compound	symmetry	case	functional	max. long-lived d moment (PM state) [μ_B]	highest instantaneous on-site magnetic moment of the d electrons [μ_B]	m*/m_band
Rh8Co	I4/mmm	at 8 GPa	PBEsol+DMFT	0.626	1.657	1.339